Calculated properties

Ta₃AlC₂ MAX phase, +1.5% strain applied along the [0001] axis by HSE06 hybrid DFT => lowest optical phonon at the zone centre (negative if imaginary) 48.55 cm⁻¹
Pb₃Sn₂S₄Se (R3m), (0001) plane strained biaxially by -1.6% by r2SCAN meta-GGA => lowest optical phonon at the zone centre (negative if imaginary) -40.18 cm⁻¹